DFT results

compound, case, theory, remark, isotropic ¹⁷⁷Hf hyperfine coupling a [MHz], axial ¹⁷⁷Hf hyperfine coupling b (A∥ = a + 2b) [MHz]
monoclinic hafnium(IV) oxide, "substitutional silver on the hafnium site, charge +2, spin 1/2, about C1 symmetry, nucleus: Hf with 7 O at 2.02 to 2.24 Å, 2.15 Å from the atom with the most spin", DD-PBE0 on HSE06 geometries, the isotropic part lacks core polarization, -18.2, 0.57